Calculations on In2GaAlP4 (space group Cm) with PBEsol yield an average bond length from P to its 4 closest atoms of 2.456 angstrom. With PBEsol, we obtain for In2GaAsPSb (space group Pc) (superlattice period 2 + 2) an average bond length from P to its 4 closest atoms of 2.510 angstrom and an average bond length from As to its 4 closest atoms of 2.591 angstrom. With PBE, we obtain for Pd2AsPBr2 (space group P21) an average bond length from P to its 4 closest atoms of 2.356 angstrom. Calculations on In2Al2SbAs2P (space group Pmm2) (2 + 2 superlattice) with PBE yield an average bond length from P to its 4 closest atoms of 2.528 angstrom.